First-principles data

baddeleyite-type HfO<sub>2</sub>, F at the O position adjacent to an O vacancy defect, charge 0, spin 1/2, on the O site with 4 Hf at a mean 2.20 Å and the O site with 3 Hf at a mean 2.08 Å, about C1 symmetry, nucleus: Hf with 6 O at 2.03 to 2.28 Å, 3.28 Å from the atom with the most spin by DD-PBE0 on HSE06 geometries (remark: hardly checked against measurements for such a metal; the orbital term is left out, and may be large; the isotropic part lacks core polarization) -> isotropic hyperfine coupling constant of ¹⁷⁷Hf -3.46 MHz, ¹⁷⁷Hf anisotropic hyperfine parameter b (A∥ = a + 2b) -2.80 MHz